* hydroxylated monoclinic HfO2(-111), with 2.3 terminal OH and 2.3 bridging OH per nm², surface Hf atom (bonded to 7 O, and to F of the adsorbate; 1.9 Å below the adsorbate-free surface's top heavy atom) beside intact adsorbed WF6, coverage 0.76 per nm²: r2SCAN ΔSCF on r2SCAN+rVV10 geometries (remark: its lab check passed, but had no case like this; its calibration, in a metal, may not carry over; less sure for a transition metal in a compound) Hf 4f7/2 XPS peak position on a binding-energy scale zeroed at the adsorbate-free surface's vacuum level and calibrated with one measured line 21.75 eV